Computed values

Al4Ge3 (aluminum germanide) (Amm2, #38) was studied in r²SCAN, where its total magnetic moment per atom equals 0.00 Bohr magnetons per atom.
the Sr-Ti-Ag compound SrTi3Ag5 (P2_1/m, #11) was studied in r²SCAN, where its volume equals 19.5 Å^3/atom.
NaLi6La4V8O24 (Pmm2) was studied in r²SCAN, where its heat of formation equals -2.82 eV atom⁻¹.
Ag2IrWO6 (silver iridium tungsten oxide) (P-1, #2) was studied in r²SCAN (remark: the magnetic order is undecided), where its site magnetic moment (max.) equals 0.18 μ_B, its μ_0M equals 0.02 T, its absolute DOS spin polarization at E_F equals 33 % and its energy advantage of parallel spin alignment over the best alternative arrangement equals -1 meV per magnetic atom.
Ni3IrO6 (nickel iridium oxide) (R3, #146) was studied in r²SCAN, where its heat of formation equals -1.04 eV atom⁻¹.
Within r2SCAN+U, MnFe2IrO6 (manganese iron iridium oxide) (R3, #146) is found to have a heat of formation of -1.50 eV atom⁻¹.
ZrCo2Ag (P3) was studied in r²SCAN, where its volume equals 14.8 Å^3/atom.
Within r²SCAN, Ga8Si (gallium silicide) (P2/c, #13) is found to have a volume of 19.4 Å^3/atom.
Within r²SCAN, the Mo-Ni-Cu compound MoNi2Cu (Pmmm, #47) is found to have a volume of 11.9 Å^3/atom.
Within r2SCAN+rVV10, AuScO (gold scandium oxide) (P-1, #2) is found to have a heat of formation of -2.38 eV atom⁻¹.
Within HSE, Mn2TiO6 (manganese titanium oxide) (P4_2/mnm, #136) is found to have a calculated lowest direct bandgap of 1.95 eV, a calculated density of 4.93 g/cm³ and an energy relative to the most stable decomposition products of 24 meV/atom.
Ni2O(OH)2 (R-3m) was studied in r2SCAN+U+rVV10, where its calculated bandgap equals 3.65 eV.